Computed values

amorphous In-Ga-Zn-O (In:Ga:Zn = 1:1:4), O atom (bonded to 1 In and 3 Zn; 3.25 Å from the defect) at an O vacancy holding one H (charge +1; as H on metal; the missing O was bonded to 4 Zn; nearest metals Zn at 1.9 Å, Zn at 2.1 Å, Zn at 2.4 Å, Zn at 2.8 Å and Zn at 2.9 Å) by r²SCAN (remark: such values missed their lab check; a learned potential made the glass) => C_Q (e²qQ/h) of ¹⁷O -1.95 MHz, η_Q 0.85
amorphous In-Zn mixed oxide with a molar In-to-Zn ratio of 1:3, O atom (bonded to 1 In and 3 Zn; 2.85 Å from the defect) at an O vacancy holding one H (charge -1; as H on metal; the missing O was bonded to 4 Zn; nearest metals Zn at 1.3 Å, Zn at 1.7 Å, Zn at 1.7 Å, Zn at 2.8 Å and In at 3.3 Å) by LAK on r2SCAN geometries (remark: such values missed their lab check; a learned potential made the glass; it may ionize in a larger cell; metals trap two of the electrons, and in HSE06 such forms are almost never as stable as charge +1; includes a lasting rearrangement of the glass) => C_Q (e²qQ/h) of ¹⁷O 2.19 MHz
a-InGaZnO₄ (cooling rate 270 K/ps), O atom (bonded to 1 In and 2 Ga; 3.95 Å from the defect) at an O vacancy (charge 0; the missing O was bonded to 1 In and 2 Zn; nearest metals Zn at 1.7 Å, Zn at 1.7 Å, In at 2.5 Å, Ga at 3.6 Å and Zn at 3.6 Å) by r²SCAN (remark: such values missed their lab check; a learned potential made the glass) => C_Q (e²qQ/h) of ¹⁷O 3.79 MHz, η_Q 0.60
amorphous In-Ga-Zn-O (In:Ga:Zn = 10:1:1), O atom (bonded to 2 In, 1 Ga and 1 Zn at 1.90 to 2.27 Å), defect-free, melt-quenched sample 3 by HSE06 on r2SCAN geometries (remark: such values missed their lab check; a learned potential made the glass) => C_Q (e²qQ/h) of ¹⁷O -3.15 MHz
amorphous In-Ga-Zn-O (In:Ga:Zn = 2:2:1), O atom (bonded to 2 In and 1 Ga; to 3 In and 1 Ga without the defect; 3.65 Å from the defect) at interstitial H (charge -1; as a hydroxyl; nearest metals Ga at 2.4 Å, In at 2.6 Å, In at 2.6 Å, In at 2.6 Å and In at 2.9 Å) by LAK on r2SCAN geometries (remark: such values missed their lab check; a learned potential made the glass; it may ionize in a larger cell; metals trap two of the electrons, and in HSE06 such forms are almost never as stable as charge +1) => C_Q (e²qQ/h) of ¹⁷O 3.31 MHz
amorphous In-Ga-Zn-O (In:Ga:Zn = 5:1:6), O atom (bonded to 1 Ga and 3 Zn; 3.86 Å from the defect) at interstitial H (charge +1; as a hydroxyl; nearest metals Zn at 2.5 Å, In at 2.5 Å, Ga at 2.6 Å, Zn at 2.7 Å and Zn at 3.0 Å) by LAK on r2SCAN geometries (remark: such values missed their lab check; a learned potential made the glass; includes a lasting rearrangement of the glass) => C_Q (e²qQ/h) of ¹⁷O -2.60 MHz
amorphous In-Ga-Zn-O (In:Ga:Zn = 2:1:2), O atom (bonded to 1 In and 3 Zn; 2.68 Å from the defect) at interstitial H (charge -1; as a hydroxyl; nearest metals Zn at 2.3 Å, Zn at 2.4 Å, In at 2.5 Å, In at 2.7 Å and In at 3.3 Å) by r²SCAN (remark: such values missed their lab check; a learned potential made the glass; metals trap two of the electrons, and in HSE06 such forms are almost never as stable as charge +1; includes a lasting rearrangement of the glass) => C_Q (e²qQ/h) of ¹⁷O 3.59 MHz, η_Q 0.42
amorphous In-Ga-Zn-O (In:Ga:Zn = 1:3:6), O atom (neighbours Zn at 1.87 Å (which has 4 O), In at 2.05 Å (5 O), In at 2.07 Å (6 O); 2.4 Å from the defect) at interstitial H (charge -1; as H on metal; nearest metals Ga at 1.6 Å, Zn at 2.1 Å, In at 2.7 Å, Zn at 3.2 Å and Ga at 3.3 Å) by HSE06 on r2SCAN geometries (remark: such values missed their lab check; a learned potential made the glass; usually not the lowest form at this charge; includes a lasting rearrangement of the glass) => C_Q (e²qQ/h) of ¹⁷O 4.94 MHz, η_Q 0.26
amorphous In-Ga-Zn-O (In:Ga:Zn = 1:2:1), O atom (bonded to 1 In, 2 Ga and 1 Zn; 3.82 Å from the defect) at an O vacancy holding one H (charge +1; as H on metal; the missing O was bonded to 1 In, 1 Ga and 1 Zn; nearest metals Ga at 1.7 Å, Zn at 1.9 Å, In at 2.9 Å, Zn at 3.5 Å and Ga at 3.5 Å) by HSE06 on r2SCAN geometries (remark: such values missed their lab check; a learned potential made the glass; includes a lasting rearrangement of the glass) => C_Q (e²qQ/h) of ¹⁷O 4.53 MHz
amorphous In-Ga-Zn-O (In:Ga:Zn = 1:3:2), O atom (bonded to 2 Ga and 1 Zn; 3.54 Å from the defect) at interstitial H (charge -1; as a hydroxyl; nearest metals Ga at 2.4 Å, Zn at 2.6 Å, In at 3.0 Å, Ga at 3.1 Å and Zn at 3.3 Å) by LAK on r2SCAN geometries (remark: such values missed their lab check; a learned potential made the glass; metals trap two of the electrons, and in HSE06 such forms are almost never as stable as charge +1; includes a lasting rearrangement of the glass) => C_Q (e²qQ/h) of ¹⁷O -3.58 MHz
amorphous In-Ga-Zn oxide (In:Ga:Zn = 3:2:1), O atom (bonded to 3 In and 1 Ga at 2.00 to 2.26 Å), defect-free, quenched sample 1 by r2SCAN with semicore states (remark: such values missed their lab check; a learned potential made the glass) => C_Q (e²qQ/h) of ¹⁷O -2.93 MHz
amorphous In-Ga-Zn-O (In:Ga:Zn = 2:1:1), O atom (bonded to 4 In at 2.14 to 2.21 Å), defect-free, melt-quenched sample 5 by r²SCAN (remark: such values missed their lab check; a learned potential made the glass) => C_Q (e²qQ/h) of ¹⁷O 1.71 MHz, η_Q 0.53
amorphous In-Ga-Zn-O (In:Ga:Zn = 1:4:1), O atom (bonded to 2 Ga and 1 Zn at 1.83 to 2.01 Å), defect-free, melt-quenched sample 2 by r2SCAN with semicore states (remark: such values missed their lab check; a learned potential made the glass; the sign means little, as η is near 1) => C_Q (e²qQ/h) of ¹⁷O -3.69 MHz
amorphous In-Ga-Zn-O (In:Ga:Zn = 3:1:2), O atom (bonded to 2 In and 1 Zn; 3.46 Å from the defect) at interstitial H (charge -1; as a hydroxyl; nearest metals Zn at 2.2 Å, In at 2.4 Å, In at 2.6 Å, In at 2.7 Å and Ga at 3.0 Å) by r²SCAN (remark: such values missed their lab check; a learned potential made the glass; metals trap two of the electrons, and in HSE06 such forms are almost never as stable as charge +1) => C_Q (e²qQ/h) of ¹⁷O 4.72 MHz, η_Q 0.50
amorphous In-Ga-Zn-O (In:Ga:Zn = 4:2:3), O atom (bonded to 2 In and 2 Ga at 1.84 to 2.43 Å), defect-free, melt-quenched sample 5 by HSE06 on r2SCAN geometries (remark: such values missed their lab check; a learned potential made the glass) => C_Q (e²qQ/h) of ¹⁷O -2.70 MHz
amorphous In-Ga-Zn oxide (In:Ga:Zn = 1:1:2), O atom (bonded to 1 In and 3 Zn; 2.43 Å from the defect) at an O vacancy holding one H (charge -1; as H on metal; the missing O was bonded to 2 In and 2 Zn; nearest metals Zn at 1.6 Å, In at 1.9 Å, Zn at 2.3 Å, In at 2.8 Å and Zn at 3.5 Å) by HSE06 on r2SCAN geometries (remark: such values missed their lab check; a learned potential made the glass; metals trap two of the electrons, and in HSE06 such forms are almost never as stable as charge +1) => C_Q (e²qQ/h) of ¹⁷O -1.35 MHz